Simulation summary

| Crystal | Symmetry | Theory | Result |
|---|---|---|---|
| EuGeLi2O2S2 | C2, monoclinic | DFT-r2SCAN | magnetic moment at the Eu site 6.72 μB |
| IrO6Sr2Ti | Fm-3m, cubic | DFT-r2SCAN | magnetic moment at the Ti site -0.05 μB; magnetic moment at the Ir site 0.44 μB; magnetic moment at the O site 0.07 μB |
| Br4CsPa | C2/m, monoclinic | r2SCAN+rVV10 | magnetic moment at the Pa site 1.58 μB |
| La2MgZn2 | P4/mbm, tetragonal | DFT-r2SCAN | magnetic moment at the La site 0.17 μB; magnetic moment at the Mg site 0.05 μB; magnetic moment at the Zn site 0.05 μB |
| CoTi3Zn2 | P4/mmm, tetragonal | DFT-r2SCAN | magnetic moment at the Co site 1.48 μB |
| CaEuH2I2 | P4mm, tetragonal | r2SCAN+rVV10 | magnetic moment at the Eu site 6.69 μB |
| K4O12PbPu3 | Im-3m, cubic | DFT-r2SCAN | magnetic moment at the Pu site 1.94 μB |
| C6H20CuNiO16 | P-1 | r2SCAN+U+rVV10 | magnetic moment at the Cu site 0.71 μB; magnetic moment at the Ni site 1.74 μB |
| CoNi2Sc3 | Cmmm, orthorhombic | DFT-r2SCAN | magnetic moment at the Co site 1.36 μB |
| Cr2FeMnN | P4/mmm, tetragonal | DFT-r2SCAN | magnetic moment at the Cr site -2.05 μB; magnetic moment at the Mn site 3.76 μB; magnetic moment at the Fe site 1.93 μB; magnetic moment at the N site 0.16 μB |
| NaNpO7P2 | C2, monoclinic | r2SCAN+U | magnetic moment at the Np site 3.45 μB |
| O12Pu6V | R-3, rhombohedral | DFT-r2SCAN | magnetic moment at the V site 1.55 μB |